Calculated properties

vdW-DF-cx predicts that HfTeSe2 (space group P21/m) has a magnetic moment of 0.00 μB per atom.

r²SCAN+rVV10 predicts that HgAsP (space group P4322) has a magnetic moment of 0.00 μB per atom.

r²SCAN+rVV10 gives Tl2SrTiS4 (space group I-42m) a magnetic moment of 0.00 μB per atom.

HSE06 gives yttrium pyrogermanate (Y2Ge2O7) (space group C2/m) a magnetic moment of 0.00 μB per atom.

r2SCAN predicts that YTc2 (space group Pbcm) has a magnetic moment of 0.00 μB per atom.

r2SCAN gives MoN2 (space group P63/mmc) a magnetic moment of 0.00 μB per atom.

r²SCAN+U predicts that Fe3Al2Si3O12 garnet (remark: the magnetic order is undecided) has a magnetic moment of 0.00 μB per atom.

r2SCAN predicts that lutetium pyrosilicate (Lu2Si2O7) (space group C2/m) has a magnetic moment of 0.00 μB per atom.